Within HSE06-D3//r²SCAN+rVV10, pyridine adsorbed on α-cristobalite SiO2(101) with 2.4 OSiMe3 and 2.4 OH per nm² (undissociated, 0.61 molecules/nm²) (remark: not checked against measurements; one of several forms of this termination) is found to have an adsorption energy (negative if bound) of -0.85 eV.
Within r²SCAN+rVV10//rev-vdW-DF2, Ni(EtCp)2 adsorbed on Ni-terminated δ-Ni2Si(100) (axes b < a < c) precovered with 22.9 Ni per nm² (1.57 nm² of surface per periodic cell) (remark: the same calculation in rev-vdW-DF2 missed its lab check on clean surfaces; may include the slab's own magnetism) is found to have an adsorption energy (negative if bound) of -2.29 eV and a change in adsorption energy from the clean surface (positive if weaker) of -0.28 eV.
Within r²SCAN+rVV10, HNMe2 adsorbed on a free monolayer of WSe2 (undissociated, 0.66 molecules/nm²) (remark: not checked against measurements) is found to have an adsorption energy (negative if bound) of -0.37 eV.
Within rev-vdW-DF2, HCN on N-terminated ε-TaN(10-11) (remark: this method missed its lab check) is found to have an adsorption energy (negative if bound) of -3.30 eV and a formation energy (against CH4(g), NH3(g) and H2(g)) of -0.09 eV.
CH3OH adsorbed on Rh(111) precovered with 6.0 CO per nm² (1.01 nm² cell) was studied in r²SCAN+rVV10//rev-vdW-DF2 (remark: the same calculation in rev-vdW-DF2 missed its lab check on clean surfaces; the slab's lower magnetic state isn't used), where its adsorption energy (negative if bound) equals -1.31 eV and its change in adsorption energy from the clean surface (positive if weaker) equals -0.48 eV.
aniline adsorbed on amorphous HfO2 with 6.7 OH per nm² (undissociated, 0.84 molecules/nm²) was studied in ωB97M-V//r²SCAN+rVV10 (remark: not checked against measurements; one small patch, and a learned potential made the glass), where its adsorption energy (negative if bound) equals -1.47 eV.
Within optB88-vdW//rev-vdW-DF2, CH3CH2CH2CH3 adsorbed on Mo(110) (remark: the same calculation in rev-vdW-DF2 missed its lab check) is found to have an adsorption energy (negative if bound) of -0.56 eV and a formation energy (against CH4(g) and H2(g)) of 1.40 eV.
Within RPBE-D3//r²SCAN+rVV10, SiCl4 adsorbed on bare GaP(110) (coverage 0.80 per nm², intact) (remark: the same calculation in r2SCAN+rVV10 missed its lab check; at best metastable, as a reacted form is lower in r2SCAN+rVV10) is found to have an adsorption energy (negative if bound) of -0.39 eV.
SiHCl3 adsorbed on Si0.5Ge0.5(100)-(2×1), with one H on each dimer atom (coverage 0.82 per nm², intact) was studied in RPBE-D3//r²SCAN+rVV10 (remark: not checked against measurements; one random arrangement of the alloy), where its adsorption energy (negative if bound) equals -0.32 eV.
Within RPBE-D3//r²SCAN+rVV10, SiH2(NHtBu)2 adsorbed on hydroxylated bixbyite Y2O3(111), with 3.1 bridging OH per nm² (undissociated, 0.52 molecules/nm²) (remark: not checked against measurements) is found to have an adsorption energy (negative if bound) of -1.72 eV.
Within r²SCAN+rVV10//rev-vdW-DF2, cyclo[CH2CH2CH2CH2CH2] adsorbed on Si-terminated TaSi2(10-12) (remark: the same calculation in rev-vdW-DF2 missed its lab check) is found to have an adsorption energy (negative if bound) of -0.44 eV and a formation energy (against CH4(g) and H2(g)) of 3.49 eV.
Within HSE06-D3//r²SCAN+rVV10, benzotriazole adsorbed on hydroxylated α-Al2O3(0001), with 15.3 bridging OH per nm² (undissociated, 0.73 molecules/nm²) (remark: not checked against measurements) is found to have an adsorption energy (negative if bound) of -1.08 eV.
SiHCl3 adsorbed on TiN(111) whose next N layer is made up entirely of O, with one H per three O, attached to O (undissociated, 1.08 molecules/nm²) was studied in rev-vdW-DF2 (remark: not checked against measurements; an idealized termination), where its adsorption energy (negative if bound) equals -0.44 eV.
Within optB88-vdW//rev-vdW-DF2, SiH4 adsorbed on a NiSi(111) surface terminated by nickel and silicon and already carrying 1.3 cyclopentadienyl ligands per square nanometer (1.54 nm² of surface per periodic cell) (remark: the same calculation in rev-vdW-DF2 missed its lab check on clean surfaces; an adsorbed state may be short-lived) is found to have an adsorption energy (negative if bound) of -0.32 eV.
SiCl3I(ads) on IrSi(011) (b < a < c setting) with outermost Si layer was studied in r²SCAN+rVV10//rev-vdW-DF2 (remark: the same calculation in rev-vdW-DF2 missed its lab check), where its adsorption energy (negative if bound) equals -0.69 eV and its formation energy (against HCl(g), SiH4(g), HI(g) and H2(g)) equals -3.83 eV.
AlMe3 adsorbed on bare 4H-SiC(11-20) (undissociated, 0.93 molecules/nm²) was studied in r²SCAN+rVV10 (remark: this method missed its lab check; counts from the monomer, though the vapour can be largely dimers), where its adsorption energy (negative if bound) equals -3.31 eV.
ZrCp(NMe2)3 adsorbed on amorphous InGaZnO4 with 6.9 OH per nm² (coverage 0.86 per nm², intact) was studied in ωB97M-V//r²SCAN+rVV10 (remark: not checked against measurements; one small patch, and a learned potential made the glass; the surface is metastable, as it has a lower form; at best metastable, as a reacted form is lower in r2SCAN+rVV10), where its adsorption energy (negative if bound) equals -1.81 eV.
Within RPBE//rev-vdW-DF2, adsorbed CH4 on Co/Si-terminated CoSi2(110) (remark: the same calculation in rev-vdW-DF2 missed its lab check) is found to have an adsorption energy (negative if bound) of 0.07 eV.
Within RPBE//rev-vdW-DF2, SiF2 adsorbed on the Si-terminated (10-11) surface of hexagonal MoSi2 (remark: the same calculation in rev-vdW-DF2 missed its lab check) is found to have an adsorption energy (negative if bound) of -1.65 eV and a formation energy (against HF(g), SiH4(g) and H2(g)) of -2.54 eV.
Within HSE06-D3//r²SCAN+rVV10, atomic Cl adsorbed on a-Ta2O5 with 4.7 OH nm⁻² (adsorbate surface density 0.79 × 10¹⁸ m⁻²) (remark: not checked against measurements; one small patch, and a learned potential made the glass; the surface is metastable, as it has a lower form) is found to have an adsorption energy (negative if bound) of -0.72 eV and an adsorption energy (against half a free Cl2 molecule) of 0.59 eV.
CH3CH2OH adsorbed on Ir(111) precovered with 11.6 F per nm² (1.03 nm² cell) was studied in rev-vdW-DF2 (remark: this method missed its lab check on clean surfaces), where its adsorption energy (negative if bound) equals -2.15 eV and its change in adsorption energy from the clean surface (positive if weaker) equals -1.36 eV.
SiCl4 adsorbed on GaN(0001), F-terminated at θ = 3/4 with respect to top Ga (undissociated, 0.95 molecules/nm²) was studied in HSE06-D3//r²SCAN+rVV10 (remark: not checked against measurements; partly dissociated, with a bond stretched by over 18%; the slab has an unscreened polarization field; at best metastable, as a reacted form is lower in r2SCAN+rVV10; a bond of the surface opens), where its adsorption energy (negative if bound) equals -1.40 eV.
Within HSE06-D3//r²SCAN+rVV10, NH2 on the bare InP(110) surface (undissociated, 0.68 molecules/nm²) (remark: the same calculation in r2SCAN+rVV10 missed its lab check) is found to have an adsorption energy (negative if bound) of -1.73 eV.
Ti(OiPr)4 adsorbed on a free monolayer of MoS2 (undissociated, 0.72 molecules/nm²) was studied in HSE06-D3//r²SCAN+rVV10 (remark: not checked against measurements), where its adsorption energy (negative if bound) equals -1.42 eV.